hybrid DFT (HSE06) run on IrAg2CaF8 in P2/m finished: calculated band gap = 0.64 eV
DFT (r2SCAN) run on Ni10ZrLa in Pmmm finished: elastic constant (C44) = 64.5 GPa, elastic constant (C55) = 68.8 GPa, elastic constant (C66) = 74.3 GPa
r²SCAN+rVV10 shifted to the HSE06 gap run on PuYLi2Te4 in P2/m finished: refractive index at long wavelengths = 2.76, electronic permittivity = 7.61, refractive index at 589 nm = 3.07, birefringence at long wavelengths = 0.173, birefringence at 589 nm = 0.367, onset of direct absorption at 1 per μm = 1.63 eV
DFT (r2SCAN) run on Pd2La2Si3 in Cmcm finished: colour CIELAB (L*) = 75, colour CIELAB (a*) = -1, colour CIELAB (b*) = 1, colour CIELAB (C*) = 1
DFT (r2SCAN) run on Cs2CaSe2O6 in R-3m finished: electrons per atom (filled shells, Cs 5p) = 6.0, band centre from the valence band top (filled shells, Cs 5p) = -6.71 eV, electrons per atom (filled shells, Se 4p) = 2.2, band centre from the valence band top (filled shells, Se 4p) = -4.49 eV, electrons per atom (filled shells, O 2p) = 5.0, band centre from the valence band top (filled shells, O 2p) = -2.16 eV
DFT (r2SCAN) run on Ir3Rh13 in Amm2 finished: plasma frequency = 6.22 eV, rms Fermi velocity = 3.86 ×10⁵ m/s, resistivity times mean free path = 5.48 ×10⁻¹⁶ Ω m², lowest plasma frequency = 5.20 eV, highest plasma frequency = 7.19 eV, resistivity times mean free path along best axis = 4.01 ×10⁻¹⁶ Ω m²
r²SCAN+rVV10 run on KRbCs4As2 in P-6m2 finished: nearest neighbours (K–As) = 3.45 Å, nearest neighbours (Rb–As) = 3.45 Å, nearest neighbours (Cs–Cs) = 3.78 Å
DFT (r2SCAN) run on Cu2Pt5Mn in I4/mmm finished: elastic constant (C11) = 308 GPa, elastic constant (C12) = 181 GPa, elastic constant (C13) = 182 GPa, elastic constant (C33) = 271 GPa, elastic constant (C44) = 109 GPa, elastic constant (C66) = 102 GPa